Calculated properties

Within dielectric-dependent PBE0, an a-Zn₀.₉Al₀.₁O₁.₀₅/4H-SiC stack (remark: a learned potential made the glass) is found to have a computed band gap of the dielectric of 3.342 eV.